Computed values

amorphous SiO2 surface carrying 4.1 × 10¹⁴ OH/cm², band of the O-H stretch of hydrogen-bonded OH bonded to Si (the highest in wavenumber of 3 such; one mode per cell) at the reacting site after the step O-H* + SiMe3(OMe) → O-SiMe2(OMe)* + CH4, slab model with a cell area of 1.5 nm² by rev-vdW-DF2 (remark: such values missed their lab check in r2SCAN+rVV10; one small patch, and a learned potential made the glass; the product may have lower forms) -> wave number (harmonic) 3318 cm⁻¹
hydroxyl-terminated monoclinic HfO2(-111) with 2.3 terminal and 2.3 bridged OH per nm², band of the Mo-O stretch of O bonded to Mo (one mode per cell) at the reacting site before the step O-MoF5* + H2O → O-MoF4(OH)* + HF (earlier: MoF6 binds at O-H and loses F as HF), slab model with a cell area of 1.3 nm² by rev-vdW-DF2 (remark: such values missed their lab check in r2SCAN+rVV10; other bonds also changed, which the equation doesn't show) -> wave number (harmonic) 996 cm⁻¹